Simulation summary

When MoIr in P4/mmm is calculated with r²SCAN+SOC, the density of states within about 0.2 eV of the Fermi level is 0.489 states/eV per atom and the mean Fermi velocity is 7.405 10⁵ m/s. When As substituting for P in ScAgP2O7 in C2 (1 in 6) is calculated with DFT (r2SCAN), the lattice constant a is 6.855 Å, the lattice constant b is 8.551 Å, the lattice constant c is 4.701 Å, the mean distance from the doped site to its 4 nearest neighbours is 1.687 Å and the change in volume per atom is 1.689 %. When a neutral Al interstitial in YGa6AlN8 in P-42m (32-atom cell, from the pure elements) is calculated with DFT (r2SCAN), the formation energy is 3.97 eV. We ran DFT (r2SCAN) on the (101) surface of V2MoO6 in P42/mnm (8.1 Å film) (remark: doubtful: the gap is so narrow that the bands may be crossed or inverted) and found that its calculated band gap is 0.09 eV. We ran rev-vdW-DF2 on TeAsCl in Cmc2_1 and found that its electron effective mass is 0.19 electron masses. When a thin (100)-oriented layer of YZnSn2 (around 9 angstroms thick, outermost tin swapped out for silicon) is calculated with HISS, the work function is 3.89 eV. When Y2CdSe4 in I4_1/amd is calculated with DFT (LDA), the calculated widest gap near the Fermi level is 0.410 eV and the calculated gap between filled and empty levels is 0.410 eV. We ran SevenNet-l3i5 (machine-learned potential) on H incorporated on the F sublattice in K2TlGaF6 in R-3 (1 out of 18) and found that its substitution energy is 4.28 eV.